compound & space group & theory & calculated VBM–CBM gap [eV] \\
\hline
CeRuSnH₂ & P6₃/mmc & r²SCAN & 0.00 \\
F$_{12}$K$_{3}$Mn$_{2}$Rb & P$\bar{4}$m2 & HSE & 5.79 \\
NaCm(SeO$_{4}$)$_{2}$ & P$\bar{1}$ & HSE & 5.50 \\
MgPd$_{2}$Y$_{2}$ & Immm & r²SCAN & 0.00 \\